{"formula": "PbSiN2", "sg": "P3m1", "xc": "PBE+D3(BJ)", "calculated minimum direct band gap [eV]": 1.227}
{"formula": "Mg2N2Sr", "sg": "P-3m1", "xc": "r²SCAN", "calculated energy gap [eV]": 2.29}